First-principles data

According to WC, a neutral vacant Y site (Va_Y) in a sheet of I6InY (relative to the pure elements, supercell of 32 atoms) (remark: doubtful: it includes the strain energy of another functional's geometry) has a defect formation enthalpy ΔH_f of 8.06 eV.
At the r2SCAN meta-GGA level, a neutral I vacancy (4-fold site) in Ba4BiI5 [Immm] (30-atom cell, from the pure elements) shows a defect formation enthalpy ΔH_f of 3.94 eV.
At the GGA-PBEsol level, a neutral vacant S site (Va_S) in KO8S2V [R-3] (relative to the pure elements, supercell of 36 atoms) (remark: doubtful) shows a defect formation enthalpy ΔH_f of 4.34 eV.
At the MACE-MPA-0 (machine-learned potential) level, a neutral Zr antisite on the Al site (Zr_Al) in AlPd4ZnZr2 [P-3m1] (relative to the pure elements, supercell of 72 atoms) shows a defect formation enthalpy ΔH_f of 1.43 eV.
At the r2SCAN meta-GGA level, a neutral He interstitial in Lu2Si2O7 [P21/c] (44-atom cell, from the pure elements) shows a defect formation enthalpy ΔH_f of 0.78 eV.
At the GGA-PBEsol level, a neutral vacant O site (Va_O) (site 2 of 8) in CaLa3O12Ti4 [Pm] (relative to the pure elements, supercell of 40 atoms) shows a defect formation enthalpy ΔH_f of 6.22 eV.
At the r2SCAN meta-GGA level, a neutral vacant Cr site (Va_Cr) in CrFrK2O4 [I-42m] (relative to the pure elements, supercell of 32 atoms) shows a defect formation enthalpy ΔH_f of 11.56 eV.
According to r2SCAN meta-GGA, a neutral vacant S site (Va_S) (next to 1 Mg and 3 Zn) in Mg3S2Te4Zn3 [Cm] (relative to the pure elements, supercell of 36 atoms) has a defect formation enthalpy ΔH_f of 3.88 eV.
According to GGA-PBEsol, a neutral As vacancy in Ga3P2As [P63mc] (36-atom cell, from the pure elements) (remark: doubtful) has a defect formation enthalpy ΔH_f of 2.95 eV.
According to DFT-LDA, the neutral Hg self-interstitial (Hg_i) in CdHgTe5Zn3 [Cm] (relative to the pure elements, supercell of 30 atoms) (remark: doubtful: it includes the strain energy of another functional's geometry) has a defect formation enthalpy ΔH_f of 1.23 eV.
At the PET-OMat-S (machine-learned potential) level, a neutral H interstitial defect (H_i) in Ba5Pd2Sn [Fmmm] (relative to the pure elements, supercell of 32 atoms) shows a defect formation enthalpy ΔH_f of -0.67 eV.
At the HSE06 hybrid DFT level, a neutral vacant Sn site (Va_Sn) in GaN2SnZr4 [P-6m2] (relative to the pure elements, supercell of 32 atoms) (remark: doubtful: it includes the strain energy of another functional's geometry) shows a defect formation enthalpy ΔH_f of 2.18 eV.
According to AM05, a neutral vacant Pt site (Va_Pt) (site 5 of 5) in AgAl7Pt5Ru2 [Cm] (relative to the pure elements, supercell of 45 atoms) (remark: doubtful: it includes the strain energy of another functional's geometry) has a defect formation enthalpy ΔH_f of 2.25 eV.
According to r2SCAN meta-GGA, a neutral Sb vacancy (site 2 of 3) in In2PSb [P3m1] (36-atom cell, from the pure elements) (remark: doubtful: it includes the strain energy of another functional's geometry) has a defect formation enthalpy ΔH_f of 2.07 eV.
According to r2SCAN meta-GGA, a neutral Co vacancy in ErCoGa5 [P4/mmm] (28-atom cell, from the pure elements) (remark: doubtful: it includes the strain energy of another functional's geometry) has a defect formation enthalpy ΔH_f of 1.65 eV.
At the GGA-PBEsol level, a neutral O interstitial defect (O_i) in GeSc2Te [R-3m] (relative to the pure elements, supercell of 28 atoms) shows a defect formation enthalpy ΔH_f of -2.78 eV.
At the r2SCAN-L level, a neutral vacant S site (Va_S) in AgFeS2 [I-42d] (relative to the pure elements, supercell of 40 atoms) (remark: doubtful: it includes the strain energy of another functional's geometry) shows a defect formation enthalpy ΔH_f of 2.58 eV.
According to PET-MAD-S 1.6 (machine-learned potential), a neutral Si antisite on the Sb site (Si_Sb) in SbSc5Si2 [Fmmm] (relative to the pure elements, supercell of 32 atoms) has a defect formation enthalpy ΔH_f of 1.02 eV.
At the r2SCAN+rVV10+SOC level, a neutral vacant S site (Va_S) (site 1 of 3) in Ba2S8Sn3 [C2/m] (relative to the pure elements, supercell of 26 atoms) (remark: doubtful: it includes the strain energy of another functional's geometry) shows a defect formation enthalpy ΔH_f of 2.16 eV.
At the HSE06+D3(BJ) level, a neutral Se antisite on the S site (Se_S) in SSe3Sn2 [Pmn21] (relative to the pure elements, supercell of 24 atoms) (remark: doubtful: it includes the strain energy of another functional's geometry) shows a defect formation enthalpy ΔH_f of 0.14 eV.
According to HSE06 hybrid DFT, a neutral vacant La site (Va_La) (next to 3 As, 1 Se and 2 Te) in As3La6Se2Te [P-1] (relative to the pure elements, supercell of 36 atoms) (remark: doubtful: it includes the strain energy of another functional's geometry) has a defect formation enthalpy ΔH_f of 3.35 eV.
At the HSE06 hybrid DFT level, a neutral vacant Sc site (Va_Sc) in ScTi3 [P63/mmc] (24-atom supercell, Ti-rich conditions) (remark: doubtful: it includes the strain energy of another functional's geometry) shows a defect formation enthalpy ΔH_f of 3.61 eV.
According to r2SCAN+D3(BJ)-ATM, a neutral vacant Au site (Va_Au) in Au2Cs2S4Sn [Fddd] (relative to the pure elements, supercell of 36 atoms) has a defect formation enthalpy ΔH_f of 1.71 eV.
According to r2SCAN meta-GGA, a neutral O vacancy in Ba4In2O [P21/m] (28-atom cell, from the pure elements) has a defect formation enthalpy ΔH_f of 5.75 eV.